Calculated properties

the reaction Al(CH3CH(CH2)CH3)2(EtCp)* → Al(CH3CH(CH2)CH3)(EtCp)* + CH3CH(CH2)CH3* on Al/Ru-terminated RuAl(110) / optB88-vdW//rev-vdW-DF2 (remark: this method puts whole depositions too far uphill; an adsorbate's ring lies on the surface, and has nearly left its metal) / energy of reaction with all species adsorbed separately -0.16 eV
gas-phase dissociation Te(tBu)Cl → Te(tBu) + Cl / PBE0-D3(BJ)//ωB97X-D3(BJ) (remark: not checked against measurements) / D_0 2.76 eV
α-cristobalite SiO2(101) with 4.9 single silanols per nm², band of the umbrella of CH3 bonded to Si (3 modes per cell) at the reacting site before the step O-SiMe3* + SiCl4 → O-SiCl3* + SiMe3Cl (earlier: SiMe3(NMe2) binds at O-H and loses NMe2 as HNMe2), 1.6 nm² cell / rev-vdW-DF2 (remark: not checked against measurements) / IR intensity per cell from the dynamic dipole normal to the surface 17 km/mol
wurtzite GaN (P63mc), Fe on Ga's site next to a vacancy of N, net spin 4 μB at charge +2 and 5 μB at charge +1 / HSE06 (remark: such energies were too low in their lab check) / vertical transition energy for radiative electron capture, initial charge state +2 1.42 eV / vertical optical transition energy for hole ionization at q = +2 1.79 eV
amorphous In-Zn-O with In:Zn = 5:1, mean spectrum of 8 random O atoms, non-defective cell, melt-quench realization 5, spectrum broadened by 1 eV, photon energies calibrated using the experimental ZnO peak / LAK with a full core hole on r2SCAN geometries (remark: such values missed their lab check; a learned potential made the glass) / leading-edge position of the O K-edge XAS at σ_abs = 0.25 Mb 531.34 eV / O K-edge absorption centroid position in the 528–548 eV window 538.31 eV / E_peak (O K-edge XAS, peak 1 of 2) 533.5 eV / energy of the 2nd of 2 peaks in the O K-edge XANES 538.2 eV
Si, C substitutional adjacent to a Te substitutional, minimum-energy configuration at every charge state / r2SCAN / algebraically smallest eigenvalue of Pij, the elastic dipole tensor, in the 0 charge state (positive if the crystal expands) -10.7 eV / P2 (q = 0), elastic dipole tensor eigenvalue with P1 ≤ P2 ≤ P3 (positive for expansion) -10.7 eV / maximum eigenvalue of the elastic dipole tensor Pij for q = 0 (positive = expansive) 8.5 eV
m-HfO2, S at the O position adjacent to Ti at the Hf position, charge 0, on the O site with 4 Hf at 2.14 to 2.25 Å, atom: Hf with 6 O at 2.02 to 2.26 Å and 1 S at 2.48 Å, 2.5 Å from the defect / HSE06 ΔSCF on r2SCAN geometries (remark: such values missed their lab check, which had only other elements; the frozen core may make Hf's shifts 10 to 20% too large) / ΔEB(Hf 4f) relative to the perfect crystal -0.39 eV
Ti3SiC2 (P63/mmc), Ir at the Si position / r2SCAN (remark: not checked against measurements) / solution energy of Ir relative to bulk Ir and bulk Si 0.16 eV
cubic Y2O3, Fe at the Y position, 6-coordinate Y site, mean Y–O bond length 2.28 Å, spin-only moments 4 μB (charge -1) and 3 μB (charge -2), charge -1 in a higher-lying local minimum / HISS (remark: this method missed its lab check) / charge-state transition level (−/2−) referenced to the VBM 5.95 eV / charge-state transition level (−/2−) under the CBM 0.47 eV
α-Al2O3 (R-3c), C at the Al position adjacent to Cl at the O position, minimum-energy configuration at every charge state / r2SCAN (remark: the supercell may bias an open shell's anisotropy; not checked against measurements) / minimum principal component of the elastic dipole tensor, charge state +1, Fermi level at the valence band maximum (positive for expansion) 8.4 eV / median eigenvalue of Pij for q = +1 and EF = Ev (positive = lattice expansion) 20.4 eV / largest eigenvalue of the defect force-dipole tensor at charge +1, with the Fermi level at the valence band edge (positive when the defect expands the lattice) 22.5 eV
zircon-type HfSiO4, Mn at the Hf position, charge 0, spin 3/2, about C2v symmetry, nucleus: Si with 4 O at 1.63 to 1.64 Å, 3.68 Å from the atom with the most spin, mean of 2 alike / r2SCAN on HSE06 geometries (remark: the isotropic part lacks core polarization) / ²⁹Si isotropic hyperfine coupling constant -3.92 MHz / A_dip(²⁹Si) (A∥ = A_iso + 2A_dip) -0.50 MHz
amorphous InGaZnO4 with 6.9 OH per nm², band of the bend of OH bonded to Ga and In (the higher in wavenumber of 2 such; one mode per cell) at the reacting site after the step O-AlCl2* + H2O → O-AlCl(OH)* + HCl (earlier: AlCl3 monomer binds at O-H and loses Cl as HCl), 1.2 nm² cell / PBEsol (remark: not checked against measurements; one small patch, and a learned potential made the glass; the product may have lower forms; rough, from few k-points) / IR intensity per cell summed over both in-plane directions 110 km/mol
bare WC(0001), ending in W, ordered monolayer of the carboxylic acid C11H5F17O2 (R-COOH → RCOO* + ½ H2, R = 1H,1H,2H,2H-perfluorodecyl) / BEEF-vdW on rev-vdW-DF2 geometries (remark: not checked against measurements; a small difference, which magnifies errors; at one density or more, a carboxylate has bent over, and binds through its carbon too) / differential reaction energy per molecule from 2.28 to 2.73 molecules/nm² (negative = favorable) -2.7 eV / differential reaction energy per molecule from 2.73 to 3.42 molecules/nm² (negative = favorable) -2.5 eV
monoclinic ZrO2 (P21/c), N at the O position adjacent to Ti at the Zr position, charge 0, spin 1/2, on the O site with 3 Zr at a mean 2.09 Å, about C1 symmetry, nucleus: O with 3 Zr at 2.14 to 2.23 Å and 1 Ti at 2.35 Å, 2.91 Å from the atom with the most spin / HSE06 (remark: this charge is never the stable one) / p-orbital spin population in the atom's PAW sphere 0.014 electrons
3C-SiC, Cr at the Si position, 3C polytype, charge 0, spin 1, about Td symmetry, nucleus: Si with 4 C at 1.89 Å, 4.36 Å from the atom with the most spin, mean of 6 alike / DD-PBE0 on HSE06 geometries (remark: the isotropic part lacks core polarization) / ²⁹Si isotropic hyperfine coupling constant -0.52 MHz / A_dip(²⁹Si) (A∥ = A_iso + 2A_dip) -0.21 MHz
aqueous conversion of [Ca(H2SiO4)(H2O)6] (capped octahedral, singlet, ligand bound by 1 O, protonated at O ×2) to [Ca(H3SiO4)(OH)(H2O)5] (pentagonal bipyramidal, singlet, ligand bound by 1 O, protonated at O ×3), balanced by liquid water; ligand, in any protonation state: silicate / LC-ωPBE-D3(BJ)/SMD//B3LYP-D4 with no outer waters (remark: not checked against measurements) / ΔG°(25 °C) 3.2 kJ mol⁻¹